Compound & Symmetry & System & Method & Work function [eV] & measured \\
\hline
bismuth-IV & - & (001) surface plane, outermost layer half a layer of Bi, subsurface Bi & r2SCAN+rVV10 & 4.21 & Bi (α-As type, R-3m): work function = 4.3 eV \\
Co3Ru & #187 & (0001) surface plane, outermost layer Co, subsurface Co and Co & r2SCAN meta-GGA & 4.70 & - \\
BMo4Zr9 & #194 & (10-10) surface plane, outermost layer half a layer of Zr, subsurface 2 Zr and 2 Zr & r2SCAN meta-GGA & 3.48 & - \\
TmBe13 & Fm-3c & (110) surface, ending in half a plane of TmBe over Be & r2SCAN meta-GGA & 3.99 & - \\
LaPtSn3 & Cmmm & (001) surface, ending in PtSn2 over LaSn & r2SCAN meta-GGA & 4.69 & - \\
Fe6Ge6Sc & #191 & (10-10) surface plane, outermost layer 2 Ge, subsurface 4 Fe & r2SCAN meta-GGA & 4.60 & - \\
AuCa2 & #62 & (100) surface plane, outermost layer Ca, subsurface Ca & r2SCAN meta-GGA & 2.75 & - \\
WRu3 & P63/mmc & (10-10) surface, ending in 2 Ru over WRu & r2SCAN meta-GGA & 4.76 & - \\
AgBa & #62 & (100) surface plane, outermost layer Ag, subsurface Ba & r2SCAN meta-GGA & 3.00 & - \\
Y3In5 & Cmcm & (111) surface, ending in In over In and Y & r2SCAN meta-GGA & 4.04 & - \\
Au4CaSr & #191 & (10-10) surface plane, outermost layer 2 Au, subsurface SrCa & r2SCAN meta-GGA & 4.27 & - \\
MoN8Ti7 & #225 & (110) surface plane, outermost layer Ti4N4, subsurface Ti3MoN4 & r2SCAN meta-GGA & 3.17 & - \\